Computed values

SiMe3(NMe2) adsorbed on bare GaN(10-10), coverage 1.01 per nm², intact; r2SCAN+rVV10 (remark: at best metastable, as a reacted form is lower in r2SCAN+rVV10); closest bonding distance of adsorbate N to surface Ga 2.11 Å; largest Si-N bond length change upon adsorption 0.115 Å; largest C-N bond length change upon adsorption 0.040 Å; largest Si-C bond length change upon adsorption -0.022 Å
adsorption structure of N2O on bare, non-hydroxylated β-Ga2O3(010), adsorbed as the whole molecule, 0.73 per square nanometre; r2SCAN+rVV10 (remark: the surface is metastable, as it has a lower form); closest bonding distance of adsorbate N to surface Ga 2.17 Å; largest N-O bond length change upon adsorption -0.021 Å; largest adsorption-induced change in N-N bond length 0.002 Å
SiH2(NEt2)2 adsorbed on amorphous InGaZnO4 with 6.9 OH per nm², adsorbed as the whole molecule, 0.43 per square nanometre; r2SCAN+rVV10 (remark: one small patch, and a learned potential made the glass; the surface is metastable, as it has a lower form; at best metastable, as a reacted form is lower in r2SCAN+rVV10; a bond of the surface opens); closest bonding distance of adsorbate N to surface Ga 1.99 Å; closest bonding distance of adsorbate Si to surface O 1.71 Å; largest Si-N bond length change upon adsorption 0.275 Å; largest C-N bond length change upon adsorption 0.042 Å; largest Si-H bond length change upon adsorption 0.042 Å